Ag2Bi2S3Se (No. 166) by PBEsol (remark: doubtful: the gap is so narrow that the bands may be inverted) -> harmonic mean of the directional hole effective masses 0.332 m_0